Computed values

When a Ga atom (bonded to 4 O; 3.95 Å from the defect) at an O vacancy (charge 0; the missing O was bonded to 1 In, 1 Ga and 2 Zn; nearest metals Ga at 1.4 Å, Zn at 1.4 Å, In at 2.5 Å, Zn at 2.7 Å and Zn at 3.4 Å) in amorphous oxide with a metal composition of In:Ga:Zn = 1:3:2 is calculated with DFT-r2SCAN (remark: such values missed their lab check; a learned potential made the glass), the ⁷¹Ga C_Q is 19.0 MHz and the EFG asymmetry parameter η is 0.56. When a Ga atom (bonded to 4 O; 2.47 Å from the defect) at interstitial H (charge -1; as a hydroxyl; nearest metals Ga at 2.5 Å, Ga at 2.5 Å, Zn at 2.6 Å, Zn at 3.0 Å and In at 3.3 Å) in amorphous form of InGaZnO4 is calculated with HSE06 on r2SCAN geometries (remark: such values missed their lab check; a learned potential made the glass; it may ionize in a larger cell; metals trap two of the electrons, and in HSE06 such forms are almost never as stable as charge +1; includes a lasting rearrangement of the glass; the sign means little, as η is near 1), the ⁷¹Ga C_Q is -27.2 MHz. When a Ga atom (bonded to 4 O at 1.80 to 1.93 Å) (the lower in coupling of 2 such) in amorphous oxide with a metal composition of In:Ga:Zn = 2:1:1 (pristine, quenched model 5) is calculated with DFT-r2SCAN (remark: such values missed their lab check; a learned potential made the glass), the ⁷¹Ga C_Q is -18.3 MHz and the EFG asymmetry parameter η is 0.40. We ran DFT-r2SCAN on a Ga atom (bonded to 4 O; 3.97 Å from the defect) at an O vacancy (charge +2; the missing O was bonded to 1 In and 3 Ga; nearest metals In at 2.0 Å, Ga at 2.2 Å, Ga at 2.4 Å, Ga at 2.8 Å and Ga at 3.3 Å) in amorphous In-Ga oxide (In:Ga = 1:5) (remark: such values missed their lab check; a learned potential made the glass; includes a lasting rearrangement of the glass) and found that its ⁷¹Ga C_Q is 26.0 MHz and its EFG asymmetry parameter η is 0.31.